When Zn3As2O6 (#55) is calculated with DFT (r2SCAN), the B/G is 2.77, the P-wave velocity V_P is 4.33 km s⁻¹, the transverse sound velocity is 2.14 km s⁻¹, the average sound speed v_avg is 2.40 km s⁻¹, the Debye temperature θ_D is 286 K and the theoretical minimum κ_L is 0.76 W/mK. When FeIr5 (#189) is calculated with DFT (r2SCAN) (remark: metallic, and in good metals electrons carry most of the heat), the B/G is 2.24, the P-wave velocity V_P is 5.08 km s⁻¹, the transverse sound velocity is 2.69 km s⁻¹, the average sound speed v_avg is 3.00 km s⁻¹, the Debye temperature θ_D is 371 K and the theoretical minimum κ_L is 1.0 W/mK. We ran DFT (r2SCAN) on Mg7Ni2In2 (Immm) (remark: metallic, and in good metals electrons carry most of the heat) and found that its B/G is 1.94, its P-wave velocity V_P is 4.86 km s⁻¹, its transverse sound velocity is 2.69 km s⁻¹, its average sound speed v_avg is 3.00 km s⁻¹, its Debye temperature θ_D is 333 K and its theoretical minimum κ_L is 0.79 W/mK. We ran DFT (r2SCAN) on V3Ni4As4 (#6) (remark: metallic, and in good metals electrons carry most of the heat) and found that its B/G is 1.92, its P-wave velocity V_P is 5.62 km s⁻¹, its transverse sound velocity is 3.12 km s⁻¹, its average sound speed v_avg is 3.47 km s⁻¹, its Debye temperature θ_D is 429 K and its theoretical minimum κ_L is 1.1 W/mK. We ran DFT (r2SCAN) on Fe3Co2Rh (#123) (remark: metallic, and in good metals electrons carry most of the heat) and found that its B/G is 1.94, its P-wave velocity V_P is 6.20 km s⁻¹, its transverse sound velocity is 3.42 km s⁻¹, its average sound speed v_avg is 3.82 km s⁻¹, its Debye temperature θ_D is 495 K and its theoretical minimum κ_L is 1.4 W/mK. When HfRhPdAu (#47) is calculated with DFT (r2SCAN) (remark: metallic, and in good metals electrons carry most of the heat), the B/G is 2.21, the P-wave velocity V_P is 4.67 km s⁻¹, the transverse sound velocity is 2.48 km s⁻¹, the average sound speed v_avg is 2.77 km s⁻¹, the Debye temperature θ_D is 327 K and the theoretical minimum κ_L is 0.84 W/mK. When PdGaAl (F-43m) is calculated with DFT (r2SCAN) (remark: metallic, and in good metals electrons carry most of the heat), the B/G is 4.27, the P-wave velocity V_P is 4.88 km s⁻¹, the transverse sound velocity is 2.06 km s⁻¹, the average sound speed v_avg is 2.33 km s⁻¹, the Debye temperature θ_D is 269 K and the theoretical minimum κ_L is 0.75 W/mK. We ran r2SCAN+rVV10 on MnHfSe4 (#10) and found that its B/G is 1.61, its P-wave velocity V_P is 3.09 km s⁻¹, its transverse sound velocity is 1.80 km s⁻¹, its average sound speed v_avg is 2.00 km s⁻¹, its Debye temperature θ_D is 209 K and its theoretical minimum κ_L is 0.46 W/mK. When BaIr2GeAs (#107) is calculated with DFT (r2SCAN) (remark: metallic, and in good metals electrons carry most of the heat), the B/G is 1.87, the P-wave velocity V_P is 3.84 km s⁻¹, the transverse sound velocity is 2.15 km s⁻¹, the average sound speed v_avg is 2.39 km s⁻¹, the Debye temperature θ_D is 255 K and the theoretical minimum κ_L is 0.58 W/mK. We ran DFT (r2SCAN) on La5ZnSi2 (I4/mcm) (remark: metallic, and in good metals electrons carry most of the heat) and found that its B/G is 2.17, its P-wave velocity V_P is 3.47 km s⁻¹, its transverse sound velocity is 1.86 km s⁻¹, its average sound speed v_avg is 2.07 km s⁻¹, its Debye temperature θ_D is 201 K and its theoretical minimum κ_L is 0.42 W/mK. When RhVTe4 (#8) is calculated with r2SCAN+rVV10 (remark: metallic, and in good metals electrons carry most of the heat), the B/G is 2.11, the P-wave velocity V_P is 3.01 km s⁻¹, the transverse sound velocity is 1.62 km s⁻¹, the average sound speed v_avg is 1.81 km s⁻¹, the Debye temperature θ_D is 184 K and the theoretical minimum κ_L is 0.41 W/mK. When Ca4Bi2Te (#122) is calculated with r2SCAN+rVV10, the B/G is 1.62, the P-wave velocity V_P is 3.65 km s⁻¹, the transverse sound velocity is 2.13 km s⁻¹, the average sound speed v_avg is 2.36 km s⁻¹, the Debye temperature θ_D is 223 K and the theoretical minimum κ_L is 0.44 W/mK.